- CoInNiSb (space group Pmma, orthorhombic), +3% biaxial strain in the (100) plane, other dimensions held: MACE-MPA-0 (machine-learned potential) E(ε) − E(0) 20.58 meV/atom, avg. in-plane stress (+ = tension) 5.794 GPa
- YGeTaO6 (space group P312): N12 mean atomic volume 11.9 Å^3/atom
- CsS3Cl (space group R3m): PBEsol+D3(BJ) computed direct band gap 1.728 eV
- C2FeMgO6 (space group R-3, rhombohedral): DFT (PBEsol) mean atomic volume 9.4 Å^3/atom
- Fe3Mn (space group P2/m, monoclinic): DFT (r2SCAN) near-Fermi-level density of states (DOS, window half-width ≈ 0.2 eV) 0.657 states/eV per atom, average vF 3.410 10⁵ m/s, spin polarization near the Fermi level 41.07 %, largest single-site spin moment (m_max) 2.405 μB
- Ag5Au2 (space group C2/m, monoclinic), -2% biaxial strain in the (100) plane: WC near-Fermi-level density of states (DOS, window half-width ≈ 0.2 eV) 0.262 states/eV per atom
- CHf3N3Nb (space group Amm2, orthorhombic), -1.5% biaxial strain in the (001) plane: PET-OMAD-S (machine-learned potential) mean atomic volume 11.1 Å^3/atom
- Se4Te2VW2 (space group P3m1, trigonal), on the lattice of TaW2Se4Te2: r2SCAN+rVV10 ⟨dNN⟩ 2.585 Å, ⟨d⟩ from the V site to its 6 NNs 2.658 Å